Simulation summary

crystal & space group & system & functional & remark & result & measured \\
\hline
Ag2CuIn & P3m1 & - & PBEsol & - & lattice constant a 2.948 Å; lattice constant c 8.981 Å; mass per unit volume 9.680 g/cm³; mean nearest-neighbor separation 2.739 Å; shortest interatomic distance 2.664 Å & - \\
nickel diantimonide (010) & Pnnm & 15.7 Å thick film & r2SCAN & - & electronic density of states near the Fermi level (within about 0.2 eV) 0.442 states/eV per atom & - \\
AgAuIn2N2I2 & C2 & - & PBE & doubtful: the gap is so narrow that the bands may be crossed or inverted & calculated VBM–CBM gap 0.0 eV & - \\
dimagnesium stannide (10-10) & P-62m & 14.6 Å thick film & AM05 & - & electronic density of states near the Fermi level (within about 0.2 eV) 0.452 states/eV per atom & - \\
ordered Cd0.5Zn0.5O & P3m1 & neutral zinc vacancy (site 3 of 3), simulation box of 36 atoms & LDA & doubtful: the moment doesn't fit the electron count, so bands are partly filled on this k-mesh & total magnetization of the cell 1.746 μ_B; maximum site-projected spin moment 0.291 μ_B & - \\
YLa & P-6m2 & - & LDA & - & formation energy 0.0 eV per atom & - \\
ordered ZrSi0.5Ge0.5 (010) & P21/m & 3.9 Å thick film & r2SCAN & - & vacuum work function 3.9 eV & - \\
AlIn3Sb3As & R3m & - & r2SCAN & doubtful & effective mass of electrons 0.04 mₑ & - \\
SnOS & P213 & - & PBEsol & - & formation energy -0.9 eV per atom & - \\
mitrofanovite Pt3Te4 (10-11) & - & 6.9 Å thick film & PBE & - & surface formation energy 0.6 J m-2 & - \\
PtRu2GaAl2 & Cmmm & (100) surface, 10.6 Å film & r2SCAN+rVV10+SOC & - & electronic DOS g(EF) 0.396 states/eV per atom & - \\
Nb3MoCN2 & I4mm & (100) surface, 4.4 Å film & r2SCAN & - & electronic density of states near the Fermi level (within about 0.2 eV) 0.481 states/eV per atom & - \\
MoTa2C3 & C2/m & - & r2SCAN+rVV10 & doubtful: it includes the strain energy of another functional's geometry & formation energy -0.5 eV per atom & - \\
4H-carborundum (10-10) & P63mc & d_slab = 10.7 Å, hydrogen termination & PBE0@PBE & - & calculated direct gap Eg,dir 4.225 eV & bulk SiC (3C, F-43m): smallest direct gap = 6.0 eV (298 K) \\
W3Nb2TaC5 & Cm & - & PET-OMAD-S (machine-learned potential) & - & arithmetic mean of the Voigt and Reuss shear moduli 163.0 GPa; E_Hill 415.8 GPa; maximum phonon frequency at Γ (simulation cell) 728.0 1/cm; energy of mixing ΔE_mix (reference states: Nb3W3C5 and Ta3W3C5, both in space group Cm) 0.744 meV atom⁻¹; polycrystalline Poisson's ratio ν (Hill average) 0.276; speed of sound (longitudinal, polycrystalline) 6.322 km s⁻¹ & - \\
Hf2CSn MAX phase & P63/mmc & neutral tin vacancy, simulation box of 32 atoms & PBE & - & electronic density of states near the Fermi level (within about 0.4 eV) 0.385 states/eV per atom & - \\
VZnF5 & C2/c & - & r2SCAN & - & volume 12 Å³ per atom & - \\
ordered Hf0.5Zr0.5C (10-10) & R-3m & 4.7 Å thick film & PBE & doubtful: it includes the strain energy of another functional's geometry & surface formation energy 4.0 J m-2 & - \\
Fe2Sr3O5 (010) & Immm & 5.7 Å thick film & r2SCAN & - & electronic density of states near the Fermi level (within about 0.2 eV) 0.129 states/eV per atom; spin polarization near EF -74.44 %; maximum site-projected spin moment 3.147 μ_B & - \\
Ni3Pd (010) & P21/m & 7.2 Å thick film & PBEsol & - & electronic density of states near the Fermi level (within about 0.2 eV) 1.725 states/eV per atom; spin polarization near EF -79.65 %; maximum site-projected spin moment 0.774 μ_B & - \\
CuS2 & Pa-3 & - & PBEsol & - & formation energy -0.2 eV per atom & - \\
MgCdCl4 & - & neutral Cd vacancy in a sheet, 24-atom cell & PBEsol & - & CBM depth below vacuum 5.9 eV & - \\
NiTiSi2 (100) & Pmn21 & 3.8 Å thick film & PBE & - & electronic density of states near the Fermi level (within about 0.2 eV) 0.607 states/eV per atom & - \\
khatyrkite (CuAl2) & - & silver replacing copper, on 1 of 8 sublattice sites & SCAN & doubtful: it includes the strain energy of another functional's geometry & substitution energy E_sub 0.8 eV & - \\